We ran r2SCAN+rVV10 with HSE06 band edges on Pna21 ZnCl2(010) on a Fd-3m Ge(100) substrate and found that its valence offset (film less substrate) is -3.74 eV and its conduction offset (film less substrate) is 1.16 eV.

We ran r2SCAN+rVV10 with HSE06 band edges on P-4m2 HgCdTe2(112) [zincblende (110)] on a P-3m1 HfS2(0001) substrate and found that its valence offset (film less substrate) is 1.52 eV and its conduction offset (film less substrate) is 0.105 eV.

We ran r2SCAN+rVV10 with HSE06 band edges on P63/mmc MoSe2(0001) on an I-42d CuInSe2(101) substrate and found that its valence offset (film less substrate) is 0.278 eV and its conduction offset (film less substrate) is 0.937 eV.

When Fm-3m PbS(110) on a Cmc21 K2Se3(100) substrate, coincidence cell 2 is calculated with r2SCAN+rVV10 with HSE06 band edges, the valence offset (film less substrate) is 1.20 eV and the conduction offset (film less substrate) is 0.163 eV.

When Cmcm CaSO4(001) on a P63mc AlN(10-10) substrate is calculated with r2SCAN+rVV10 with HSE06 band edges, the valence offset (film less substrate) is -2.33 eV and the conduction offset (film less substrate) is 0.247 eV.

We ran r2SCAN+rVV10 with HSE06 band edges on Fm-3m BaF2(110) on a R-3m RbLaS2(10-14) substrate, coincidence cell 2 and found that its valence offset (film less substrate) is -4.23 eV and its conduction offset (film less substrate) is 1.18 eV.

We ran r2SCAN+rVV10 with HSE06 band edges on F-43m ZnSe(111)B on a Pnma SnSe(100) substrate, coincidence cell 2 and found that its valence offset (film less substrate) is -0.414 eV and its conduction offset (film less substrate) is 0.944 eV.

We ran r2SCAN+rVV10 with HSE06 band edges on Fm-3m PbTe(111) on a R-3c Al2O3(0001) substrate and found that its valence offset (film less substrate) is 2.56 eV and its conduction offset (film less substrate) is -5.25 eV.